Simulation summary

| Formula | Symmetry | Method | Result |
|---|---|---|---|
| Cu3SbSe3 | Pnma | DFT-r2SCAN | average Bader volume per Cu atom 14.2 Å³; average Bader volume per Sb atom 25.6 Å³; average Bader volume per Se atom 25.6 Å³ |
| BiCu2Se3 | #9 | r2SCAN+rVV10 | mean net atomic charge of Bi from Bader analysis 1.01 e; mean net atomic charge of Cu from Bader analysis 0.45 e; mean net atomic charge of Se from Bader analysis -0.64 e |
| Pd2Cu5Au5 | #12 | DFT-r2SCAN | plasma frequency ωp 6.32 eV; √⟨v_F²⟩ 9.19 ×10⁵ m/s; figure of merit ρ0λ 11.8 ×10⁻¹⁶ Ω m²; lowest plasma frequency ωp 5.55 eV; maximum Drude plasma frequency 6.94 eV; figure of merit ρλ along the optimal transport axis 9.92 ×10⁻¹⁶ Ω m² |
| Al2AmSi2O8 | #165 | DFT-r2SCAN | splitting between the top valence band and the next same-spin band 0.00 eV |
| Mg3NiIn | #12 | DFT-r2SCAN | In quadrupolar coupling magnitude 372 MHz; highest In NQR frequency 61.4 MHz |
| Pd5Pt | Cmmm | DFT-r2SCAN | absolute local spin moment on Pd including SOC 0.32 μ_B; absolute local spin moment on Pt including SOC 0.35 μ_B; total spin magnetic moment with spin-orbit coupling 1.83 μB per formula unit |
| C8H14S4 | #2 | r2SCAN+rVV10 shifted to the HSE06 gap | absorption threshold for vertical transitions at α = 1 μm⁻¹ 5.01 eV; calculated absorption onset energy minus bandgap 0.24 eV; absorption threshold for vertical transitions at α = 10 μm⁻¹ 5.61 eV; optical absorption coefficient for vertical transitions at a wavelength of 589 nm 0.00 per μm; ideal solar cell efficiency for a 0.5 μm thick absorber with direct absorption only 0.0 % |
| CaZr(SO4)3 | #161 | r2SCAN+SOC | spin-splitting energy ΔE (VB) 0.00 meV; energy separation of the spin-split conduction bands 0.00 meV |
| Mg15Si | P-6m2 | DFT-r2SCAN | N(EF) 0.42 per eV per atom |
| cesium tetrafluoroantimonate(III) | #55 | r2SCAN+SOC | spin-splitting energy ΔE (VB) 0.00 meV; spin-splitting parameter α of the valence band 0.00 eV Å; energy separation of the spin-split conduction bands 0.00 meV; spin-splitting parameter α of the conduction band 0.00 eV Å |
| C16H8Cl3Cu2N4S4Se4 | #2 | r2SCAN+rVV10 | per-atom electron population of the occupied Cu(3d) states 9.7; EF-referenced center of mass of the occupied Cu 3d partial DOS -1.20 eV; per-atom electron population of the occupied C(2p) states 2.4; EF-referenced center of mass of the occupied C 2p partial DOS -6.35 eV; per-atom electron population of the occupied N(2p) states 3.2; EF-referenced center of mass of the occupied N 2p partial DOS -5.72 eV |
| Y8SiTe3Se3 | R-3m | r2SCAN+rVV10 | ε′(633 nm) -0.83; optical dielectric constant (imaginary part, 633 nm) 8.0 |